Computed values

Crystal; System; Functional; Remark; Cl 2p3/2 core-level binding energy (CLBE, from the surface's pre-adsorption vacuum level, aligned to one measured peak) [eV]
amorphous HfO2 with 6.7 OH per nm²; Cl atom (bonded to Al, and to Hf of the surface) of intact adsorbed AlMeCl2, coverage 0.84 per nm²; r2SCAN ΔSCF on r2SCAN+rVV10 geometries; "its lab check passed, but had no case like this; one small patch, and a learned potential made the glass; partly dissociated, with a bond stretched by over 18%"; 202.50